compound & space group & system & theory & result \\
\hline
L12 scandium trialuminide & - & P = 8 GPa & PBE & density of electronic states g(E) within roughly 0.2 eV on either side of the Fermi level 0.301 states/eV per atom; ⟨v$_{F}$⟩ 7.649 10⁵ m/s; direction-averaged ω$_{p}$ 5.899 eV; directionally averaged resistivity–mean free path product 12.74 10⁻¹⁶ Ω m² \\
KLaSn$_{2}$O$_{6}$ & #225 & - & LDA+U & K$_{0}$ 179 GPa \\